First-principles data

gaseous InH2(OH2), name: aquadihydridoindium by binary-encounter-Bethe (BEB) theory on G0W0 levels//ωB97X-D3(BJ) (remark: not checked against measurements) => electron collisional ionisation rate coefficient in a Maxwellian plasma with kT_e = 2 eV 8.2e-16 m³/s, electron collisional ionisation rate coefficient in a Maxwellian plasma with kT_e = 3 eV 4.1e-15 m³/s, electron collisional ionisation rate coefficient in a Maxwellian plasma with kT_e = 5 eV 1.8e-14 m³/s, electron collisional ionisation rate coefficient in a Maxwellian plasma with kT_e = 10 eV 7e-14 m³/s
gallium zinc oxide (amorphous, 2 Ga per 1 Zn), O atom (bonded to 1 Ga and 2 Zn; 3.36 Å from the defect) at interstitial H (charge -1; as H on metal; nearest metals Ga at 1.6 Å, Ga at 2.7 Å, Zn at 2.8 Å, Zn at 3.0 Å and Ga at 3.0 Å) by LAK on r²SCAN geometries (remark: such values missed their lab check; a learned potential made the glass; usually not the lowest form at this charge; includes a lasting rearrangement of the glass) => NQCC C_Q for ¹⁷O 4.91 MHz
aniline adsorbed on Cu(100), with half a layer of Cl in fourfold hollows (c(2×2)), molecularly adsorbed at 0.99 per nm² by r²SCAN+rVV10 => deformation energy of the substrate 0.01 eV, distortion energy of the adsorbate, E_dist,ads 0.01 eV, interaction energy of adsorbate and substrate frozen in their adsorbed geometries -0.54 eV, non-local van der Waals contribution to the adsorption energy -0.35 eV
α-cristobalite SiO2(101) slab bearing 4.9 single silanols (≡Si-OH) per square nanometer of surface, band of the rock of CH3 bonded to Si (the higher in wavenumber of 2 such; 4 modes per cell) at the reacting site after the step O-H* + SiMe3(NC4H8) → O-SiMe2(NC4H8)* + CH4, 1.6 nm² surface cell by r²SCAN+rVV10 (remark: such values missed their lab check in r2SCAN+rVV10; the product may have lower forms) => harmonic vibrational frequency (intensity-weighted average) 849 cm⁻¹